Task: estimate the r2SCAN on HSE06 geometries result for Si replacing Ga neighboring Zn on the Ga site in IGZO (InGaZnO4) in #10 (Ga and Zn ordered in rows, charge +1, spin 1/2, about C1 symmetry, nucleus: Si with 4 O at 1.64 to 1.68 Å, part of the defect, 5.18 Å from the atom with the most spin) (remark: the isotropic part lacks core polarization).
Answer: Fermi-contact hyperfine coupling a for silicon-29 0.17 MHz and anisotropic ²⁹Si hyperfine constant b (A∥ = a + 2b) -0.08 MHz

Task: estimate the r2SCAN on HSE06 geometries result for interstitial Al in diamond cubic Si in Fd-3m (charge +2, spin 1/2, about Td symmetry, nucleus: Si with 4 Si at 2.35 to 2.36 Å, 4.54 Å from the atom with the most spin, mean of 12 alike) (remark: the isotropic part lacks core polarization).
Answer: Fermi-contact hyperfine coupling a for silicon-29 -3.15 MHz and anisotropic ²⁹Si hyperfine constant b (A∥ = a + 2b) -0.98 MHz

Task: estimate the PBEsol on HSE06 geometries result for C on the Si site neighboring a H interstitial defect in 4H-silicon carbide in #186 (4H polytype, charge 0, spin 1/2, on the hexagonal site of Si, about Cs symmetry, nucleus: Si with 4 C at 1.88 to 1.90 Å, 2.62 Å from the atom with the most spin, mean of 2 alike) (remark: the isotropic part lacks core polarization).
Answer: Fermi-contact hyperfine coupling a for silicon-29 -59.3 MHz and anisotropic ²⁹Si hyperfine constant b (A∥ = a + 2b) -3.13 MHz

Q: What does DD-PBE0 on HSE06 geometries give for B replacing Si neighboring N replacing O in quartz (silicon dioxide) in #154 (charge 0, spin 1, about C1 symmetry, nucleus: Si with 3 O at 1.59 to 1.60 Å and 1 N at 1.78 Å, 1.78 Å from the atom with the most spin) (remark: the ground state is unsure; HSE06, which gave the structure, may spread the hole too far; the isotropic part lacks core polarization)?
A: The Fermi-contact hyperfine coupling a for silicon-29 is 28.0 MHz and the anisotropic ²⁹Si hyperfine constant b (A∥ = a + 2b) is -0.78 MHz.